DFT results

Compound  Space group  Case  Theory  Surface energy σ [J/m^2]
Zr2CoNiSb2 (zirconium cobalt nickel antimonide)  I-42d  (110) surface plane, 8.5 Å slab  r²SCAN+rVV10  1.63